First-principles data

Formula  Space group  Functional  V<sub>0</sub> (MLIP-relaxed structure) [Å³ per atom]  MLIP formation energy (MLIP-relaxed structures) [eV/atom]  MLIP energy above competing phases (MLIP-relaxed structures) [meV per atom]
K3Fe4GaO8  P1  the learned potential PET-OMATPES, at its own relaxed structure and not DFT's  15.48  -1.590  115